| Crystal | System | Functional | Remark | Result |
|---|---|---|---|---|
| the gas-phase reaction Ti(CH3CH(CH3)O)4 → TiH(CH3CH(CH3)O)3 + CH3C(CH3)O | - | PBE0-D3(BJ) | - | ν$_{imag}$ of the transition state (magnitude) 119 cm^-1; stretched C-H bond length in the TS geometry (bond breaking) 2.106 angstrom; stretched Ti-O bond length in the TS geometry (bond breaking) 2.282 angstrom; TS Ti···H distance (bond formation) 1.753 angstrom |
| gas-phase reaction Zr(iPr)(OMe)3 → ZrH(OMe)3 + propene | - | PBE0-D3(BJ) | - | transition-state imaginary wavenumber (magnitude) 382 cm^-1; TS C-H bond distance (cleaving bond) 1.759 angstrom; TS Zr-C bond distance (cleaving bond) 2.534 angstrom; Zr···H separation in the TS structure for the nascent bond 1.915 angstrom |
| gas-phase reaction GeH3(iBu) → GeH2 + isobutane | - | PBE0-D3(BJ) | - | transition-state imaginary wavenumber (magnitude) 1144 cm^-1; TS Ge-H bond distance (cleaving bond) 1.532 angstrom; TS Ge-C bond distance (cleaving bond) 2.335 angstrom; C···H separation in the TS structure for the nascent bond 1.671 angstrom |
| gas-phase reaction HfCl4 + H2O → HfCl3(OH) + HCl | - | PBE0-D3(BJ) | - | transition-state imaginary wavenumber (magnitude) 430 cm^-1; TS O-H bond distance (cleaving bond) 1.391 angstrom; TS Hf-Cl bond distance (cleaving bond) 2.781 angstrom; Cl···H separation in the TS structure for the nascent bond 1.416 angstrom; Hf···O separation in the TS structure for the nascent bond 2.010 angstrom |
| the gas-phase reaction Sn(NMe2)4 + NH3 → Sn(NH2)(NMe2)3 + HNMe2 | - | PBE0-D3(BJ) | - | transition-state imaginary wavenumber (magnitude) 1202 cm^-1; TS N-H bond distance (cleaving bond) 1.309 angstrom; TS Sn-N bond distance (cleaving bond) 2.203 angstrom; N···H separation in the TS structure for the nascent bond 1.272 angstrom; Sn···N separation in the TS structure for the nascent bond 2.266 angstrom |
| gas-phase reaction Zr(OMe)3(OEt) → Zr(OH)(OMe)3 + C2H4 | - | PBE0-D3(BJ) | - | transition-state imaginary wavenumber (magnitude) 1980 cm^-1; TS C-H bond distance (cleaving bond) 1.410 angstrom; TS O-C bond distance (cleaving bond) 1.854 angstrom; O···H separation in the TS structure for the nascent bond 1.247 angstrom |
| gas-phase reaction Ti(iBu)Cl3 → TiHCl3 + Me2C=CH2 | - | PBE0-D3(BJ) | - | transition-state imaginary wavenumber (magnitude) 120 cm^-1; TS C-H bond distance (cleaving bond) 1.927 angstrom; TS Ti-C bond distance (cleaving bond) 2.423 angstrom; Ti···H separation in the TS structure for the nascent bond 1.662 angstrom |
| gas-phase reaction Si(NMe2)3(OiPr) → Si(NMe2)3(OH) + propene | - | PBE0-D3(BJ) | - | transition-state imaginary wavenumber (magnitude) 1593 cm^-1; TS C-H bond distance (cleaving bond) 1.284 angstrom; TS O-C bond distance (cleaving bond) 2.068 angstrom; O···H separation in the TS structure for the nascent bond 1.379 angstrom |
| gas-phase reaction Ir(EtCp)(cod) + HF → IrF(cod) + EtCpH | cod: 1,5-cyclooctadiene | PBE0-D3(BJ) | - | transition-state imaginary wavenumber (magnitude) 793 cm^-1; TS F-H bond distance (cleaving bond) 1.149 angstrom; TS Ir-C bond distance (cleaving bond) 3.199 angstrom; C···H separation in the TS structure for the nascent bond 1.396 angstrom; Ir···F separation in the TS structure for the nascent bond 2.099 angstrom |
| the gas-phase reaction BCl2(OiPr) → BCl2(OH) + propene | - | PBE0-D3(BJ) | - | transition-state imaginary wavenumber (magnitude) 1067 cm^-1; TS C-H bond distance (cleaving bond) 1.234 angstrom; TS O-C bond distance (cleaving bond) 2.235 angstrom; O···H separation in the TS structure for the nascent bond 1.472 angstrom |
| gas-phase reaction Ir(acac)(CO)2 + H2 → IrH(CO)2 + Hacac | acac: acetylacetonato | PBE0-D3(BJ) | - | transition-state imaginary wavenumber (magnitude) 265 cm^-1; transition-state H-H bond length (bond being broken) 0.856 angstrom; TS Ir-O bond distance (cleaving bond) 2.784 angstrom; O···H separation in the TS structure for the nascent bond 1.666 angstrom; Ir···H separation in the TS structure for the nascent bond 1.792 angstrom |
| gas-phase reaction ZnH(OSiMe3) → Zn + SiMe3(OH) | - | PBE0-D3(BJ) | - | transition-state imaginary wavenumber (magnitude) 1183 cm^-1; TS Zn-H bond distance (cleaving bond) 1.600 angstrom; TS Zn-O bond distance (cleaving bond) 1.933 angstrom; O···H separation in the TS structure for the nascent bond 1.647 angstrom |
| gas-phase reaction SiBr2(CH3)2 → SiBr(CH2)(CH3) + HBr | - | PBE0-D3(BJ) | - | ν$_{imag}$ of the transition state (magnitude) 429 cm^-1; stretched C-H bond length in the TS geometry (bond breaking) 1.503 angstrom; stretched Si-Br bond length in the TS geometry (bond breaking) 3.557 angstrom; TS Br···H distance (bond formation) 1.649 angstrom |
| gas-phase reaction ZnMe(NHiPr) → ZnMe(NH2) + propene | - | PBE0-D3(BJ) | - | transition-state imaginary wavenumber (magnitude) 1029 cm^-1; TS C-H bond distance (cleaving bond) 1.721 angstrom; TS N-C bond distance (cleaving bond) 1.553 angstrom; N···H separation in the TS structure for the nascent bond 1.146 angstrom |
| the gas-phase reaction Ti(NMe2)3(OEt) → TiH(NMe2)3 + MeCHO | - | PBE0-D3(BJ) | - | transition-state imaginary wavenumber (magnitude) 113 cm^-1; TS C-H bond distance (cleaving bond) 2.150 angstrom; TS Ti-O bond distance (cleaving bond) 2.746 angstrom; Ti···H separation in the TS structure for the nascent bond 1.772 angstrom |
| the gas-phase reaction MoHBr3 → MoBr2 + HBr | - | ωB97M-V | spin-contaminated | transition-state imaginary wavenumber (magnitude) 472 cm^-1; TS Mo-H bond distance (cleaving bond) 2.461 angstrom; TS Mo-Br bond distance (cleaving bond) 2.613 angstrom; Br···H separation in the TS structure for the nascent bond 1.451 angstrom |
| the gas-phase reaction AlH2(SiMe3) → AlH + SiHMe3 | - | PBE0-D3(BJ) | - | transition-state imaginary wavenumber (magnitude) 415 cm^-1; TS Al-H bond distance (cleaving bond) 1.758 angstrom; TS Al-Si bond distance (cleaving bond) 2.469 angstrom; Si···H separation in the TS structure for the nascent bond 1.861 angstrom |
| gas-phase reaction Ti(MeCp)Et3 → Ti(MeCp)HEt2 + C2H4 | - | PBE0-D3(BJ) | - | transition-state imaginary wavenumber (magnitude) 80 cm^-1; TS C-H bond distance (cleaving bond) 2.461 angstrom; TS Ti-C bond distance (cleaving bond) 3.313 angstrom; Ti···H separation in the TS structure for the nascent bond 1.721 angstrom |
| gas-phase reaction TiH(OEt)3 → Ti(OEt)2 + EtOH | - | PBE0-D3(BJ) | - | transition-state imaginary wavenumber (magnitude) 1115 cm^-1; TS Ti-H bond distance (cleaving bond) 1.873 angstrom; TS Ti-O bond distance (cleaving bond) 1.948 angstrom; O···H separation in the TS structure for the nascent bond 1.173 angstrom |
| gas-phase reaction MoCl4(thf)2 + SiH4 → MoHCl3(thf)2 + SiH3Cl | thf: tetrahydrofuran | PBE0-D3(BJ) | - | transition-state imaginary wavenumber (magnitude) 134 cm^-1; TS Si-H bond distance (cleaving bond) 1.748 angstrom; TS Mo-Cl bond distance (cleaving bond) 2.560 angstrom; Mo···H separation in the TS structure for the nascent bond 1.737 angstrom; Cl···Si separation in the TS structure for the nascent bond 2.256 angstrom |
| gas-phase reaction PH2I → PH + HI | - | PBE0-D3(BJ) | - | transition-state imaginary wavenumber (magnitude) 129 cm^-1; TS P-H bond distance (cleaving bond) 3.047 angstrom; TS P-I bond distance (cleaving bond) 3.902 angstrom; I···H separation in the TS structure for the nascent bond 1.613 angstrom |
| gas-phase reaction Al(iPr-amd)3 + H2O → Al(OH)(iPr-amd)2 + HiPr-amd | iPr-amd: N,N'-diisopropylacetamidinato | PBE0-D3(BJ) | - | transition-state imaginary wavenumber (magnitude) 125 cm^-1; TS O-H bond distance (cleaving bond) 0.999 angstrom; TS Al-N bond distance (cleaving bond) 2.987 angstrom; N···H separation in the TS structure for the nascent bond 1.668 angstrom; Al···O separation in the TS structure for the nascent bond 2.876 angstrom |
| the gas-phase reaction InMe2Cl + NH3 → InMeCl(NH2) + CH4 | - | PBE0-D3(BJ) | - | transition-state imaginary wavenumber (magnitude) 1548 cm^-1; TS N-H bond distance (cleaving bond) 1.346 angstrom; TS In-C bond distance (cleaving bond) 2.439 angstrom; C···H separation in the TS structure for the nascent bond 1.407 angstrom; In···N separation in the TS structure for the nascent bond 2.166 angstrom |
| gas-phase reaction SiCl3(NEtMe) → SiCl3(NHMe) + C2H4 | - | PBE0-D3(BJ) | - | transition-state imaginary wavenumber (magnitude) 2075 cm^-1; TS C-H bond distance (cleaving bond) 1.411 angstrom; TS N-C bond distance (cleaving bond) 1.987 angstrom; N···H separation in the TS structure for the nascent bond 1.338 angstrom |
| the gas-phase reaction InEt3 + NH3 → InEt2(NH2) + C2H6 | - | PBE0-D3(BJ) | - | transition-state imaginary wavenumber (magnitude) 1524 cm^-1; TS N-H bond distance (cleaving bond) 1.317 angstrom; TS In-C bond distance (cleaving bond) 2.495 angstrom; C···H separation in the TS structure for the nascent bond 1.432 angstrom; In···N separation in the TS structure for the nascent bond 2.221 angstrom |
| gas-phase reaction Sn(hmds)2 + HF → SnF(hmds) + SiMe3(NHSiMe3) | hmds: bis(trimethylsilyl)amido | PBE0-D3(BJ) | - | transition-state imaginary wavenumber (magnitude) 175 cm^-1; TS F-H bond distance (cleaving bond) 1.043 angstrom; TS Sn-N bond distance (cleaving bond) 2.226 angstrom; N···H separation in the TS structure for the nascent bond 1.448 angstrom; Sn···F separation in the TS structure for the nascent bond 2.579 angstrom |
| gas-phase reaction BH2(OSiMe3) → BH + SiMe3(OH) | - | PBE0-D3(BJ) | - | transition-state imaginary wavenumber (magnitude) 1370 cm^-1; TS B-H bond distance (cleaving bond) 1.549 angstrom; TS B-O bond distance (cleaving bond) 1.540 angstrom; O···H separation in the TS structure for the nascent bond 1.053 angstrom |
| gas-phase reaction Zr(NHiPr)(NMe2)3 → ZrH(NMe2)3 + HN=CMe2 | - | PBE0-D3(BJ) | - | transition-state imaginary wavenumber (magnitude) 132 cm^-1; TS C-H bond distance (cleaving bond) 2.154 angstrom; TS Zr-N bond distance (cleaving bond) 2.352 angstrom; Zr···H separation in the TS structure for the nascent bond 1.946 angstrom |
| gas-phase reaction TiCp(OMe)3 + HF → TiCpF(OMe)2 + MeOH | - | PBE0-D3(BJ) | - | transition-state imaginary wavenumber (magnitude) 314 cm^-1; TS F-H bond distance (cleaving bond) 1.148 angstrom; TS Ti-O bond distance (cleaving bond) 2.034 angstrom; O···H separation in the TS structure for the nascent bond 1.172 angstrom; Ti···F separation in the TS structure for the nascent bond 2.368 angstrom |
| gas-phase reaction Ti(CH3CH(CH3)O)4 → Ti(CH3CH(CH2)O)(CH3CH(CH3)O)2 + CH3CH(CH3)OH | - | PBE0-D3(BJ) | - | ν$_{imag}$ of the transition state (magnitude) 872 cm^-1; stretched C-H bond length in the TS geometry (bond breaking) 1.535 angstrom; stretched Ti-O bond length in the TS geometry (bond breaking) 2.048 angstrom; TS O···H distance (bond formation) 1.128 angstrom |
| gas-phase reaction HfCp(OtBu)3 → HfCp(OH)(OtBu)2 + Me2C=CH2 | - | PBE0-D3(BJ) | - | transition-state imaginary wavenumber (magnitude) 1563 cm^-1; TS C-H bond distance (cleaving bond) 1.261 angstrom; TS O-C bond distance (cleaving bond) 2.141 angstrom; O···H separation in the TS structure for the nascent bond 1.403 angstrom |
| gas-phase reaction Pd(hfac)2 + H2 → PdH(hfac) + Hhfac | hfac: hexafluoroacetylacetonato | ωB97M-V | - | transition-state imaginary wavenumber (magnitude) 539 cm^-1; transition-state H-H bond length (bond being broken) 0.918 angstrom; TS Pd-O bond distance (cleaving bond) 2.989 angstrom; O···H separation in the TS structure for the nascent bond 1.475 angstrom; Pd···H separation in the TS structure for the nascent bond 1.636 angstrom |